Calculated properties

PBEsol on HSE06 geometries predicts that a nearest-neighbor Sr_Hf–W_Hf pair in m-hafnia (charge +1, spin 1/2, about C1 symmetry, nucleus: Hf with 7 O at 2.04 to 2.27 Å, 3.89 Å from the atom with the most spin) (remark: this charge is never the stable one; the isotropic part lacks core polarization) has an isotropic ¹⁷⁷Hf hyperfine coupling a of 2.56 MHz and an axial ¹⁷⁷Hf hyperfine coupling b (A∥ = a + 2b) of 3.20 MHz.